DFT results

PBEsol at r2SCAN's lattice predicts that the O_i–Ti_Hf pair in monoclinic HfO2 in P21/c (charge +2, C1 symmetry, local vibrational mode: the only one) (remark: its lab check passed, but had no case like this; may lie within the host's longitudinal optical band) has a vibrational frequency in the harmonic approximation of 831 cm⁻¹.

r2SCAN+rVV10 gives the band of the skeletal bend at Zr bonded to three Cl and two O (mixed with the torsion of OH bonded to Si; Hf-O stretch of OH bonded to Hf and Zr; one mode per cell) at the reacting site after the step Hf-O-H* + ZrCl4 → Hf-O-ZrCl3* + HCl (earlier: HfCl4 binds at O-H and loses Cl as HCl, then H2O replaces the grafted group's Cl with OH, releasing HCl (three times)) on hydroxylated (101) face of α-cristobalite SiO2 with 4.9 OH nm⁻² present as single silanols (cell area 1.6 nm²) (remark: such values missed their lab check in r2SCAN+rVV10; the product may have lower forms) a vibrational frequency in the harmonic approximation of 534 cm⁻¹.

HSE06 at r2SCAN's lattice gives a C_Si center in Si (charge 0, Td symmetry, local vibrational mode: the only one, 3-fold degenerate) a vibrational wavenumber in the harmonic approximation using a cell with 64 sites and a single k point of 614 cm⁻¹.

r²SCAN predicts that the Ti_Si–Mg_Si pair in beta-Si3N4 (charge -2, C1 symmetry, local vibrational mode: the 4th highest of 4, mostly of atoms other than the defect's Mg, in a phonon gap) (remark: its lab check passed, but had no case like this) has a vibrational frequency in the harmonic approximation of 787 cm⁻¹ and a harmonic mode frequency ω (defect Mg as ²⁶Mg instead of ²⁴Mg) of 786 cm⁻¹.

r2SCAN+rVV10 predicts that the band of the Si-C stretch of CH3 bonded to Si (mixed with the wag of SiH2 bonded to C and Ge; one mode per cell) at the reacting site after the step SiH3CH3(g) → SiH2CH3* + H* (at two bonded surface atoms (bare Ge and bare Ge)) on otherwise H-terminated Ge(110) (cell area 1.4 nm²) (remark: the product may have lower forms) has a vibrational frequency in the harmonic approximation of 706 cm⁻¹ and an ω_harm (D in place of H) of 631 cm⁻¹.